Simulation summary

Within SOGGA, Ag2ScSn (P4/mmm, No. 123) is found to have a C13 of 75.62 GPa, a C33 of 129.8 GPa, a C44 of 44.57 GPa, a Poisson's ratio (Hill) of 0.324, a polycrystalline longitudinal elastic wave velocity vl of 4.232 km/s and an aggregate shear-wave velocity VS of 2.159 km/s. Within PBEsol, CaNbNO2 (P4mm, No. 99) is found to have a C13 of 86.02 GPa, a C33 of 85.27 GPa, a C44 of 38.27 GPa, a Poisson's ratio (Hill) of 0.304, a polycrystalline longitudinal elastic wave velocity vl of 6.050 km/s and an aggregate shear-wave velocity VS of 3.211 km/s. Within PBEsol, YTeCl (P4/nmm, No. 129) is found to have a C13 of 41.51 GPa, a C33 of 135.2 GPa, a C44 of 33.26 GPa, a Poisson's ratio (Hill) of 0.283, a polycrystalline longitudinal elastic wave velocity vl of 4.518 km/s and an aggregate shear-wave velocity VS of 2.484 km/s. Ag2AlBS4 (I-4, No. 82) was studied in PBEsol, where its C13 equals 75.41 GPa, its C33 equals 106.8 GPa, its C44 equals 23.16 GPa, its Poisson's ratio (Hill) equals 0.375, its polycrystalline longitudinal elastic wave velocity vl equals 5.236 km/s and its aggregate shear-wave velocity VS equals 2.339 km/s. Within HISS+SOC, VPd (P4/mmm, No. 123) is found to have a C13 of 121.9 GPa, a C33 of 363.4 GPa, a C44 of 95.95 GPa, a Poisson's ratio (Hill) of 0.318, a polycrystalline longitudinal elastic wave velocity vl of 5.664 km/s and an aggregate shear-wave velocity VS of 2.927 km/s. Within PBEsol, BeCd2ZnTe4 (R3m, No. 160) is found to have a C13 of 30.60 GPa, a C33 of 91.98 GPa, a C44 of 16.30 GPa, a Poisson's ratio (Hill) of 0.321, a polycrystalline longitudinal elastic wave velocity vl of 3.532 km/s and an aggregate shear-wave velocity VS of 1.815 km/s.